Calculated properties

[r2SCAN+U+rVV10] CuMn2Br6 (Ibam, no. 72): formation energy from the elements = -0.87 eV atom⁻¹
[r2SCAN] Ca3B2N4 (Immm): formation energy from the elements = -1.27 eV atom⁻¹ [measured: Ca3B2N4 (phase not stated): formation enthalpy = -1062.1 kJ/mol (298 K, oxide melt solution calorimetry)]
[r2SCAN] Ba2Ni3CuSi2 (P3m1, no. 156): formation energy from the elements = -0.40 eV atom⁻¹
[r2SCAN] YScIr2Ga4 (Amm2, no. 38): formation energy from the elements = -0.81 eV atom⁻¹